Computed values

crystal, space group, method, remark, energy relative to the P4/nmm ordering [meV atom⁻¹]
ZrHfSrBaO6, "P42/mmc, no. 131", LDA, doubtful: it includes the strain energy of another functional's geometry, 1.962
HfCoNiSi2, I-4m2, MACE-MPA-0 (machine-learned potential), -, 11.88
TiBrCl, F-43m, LDA, doubtful: it includes the strain energy of another functional's geometry, -5.889
Ag2IBr, P4/mmm, PET-OMAD-S (machine-learned potential), -, 2.223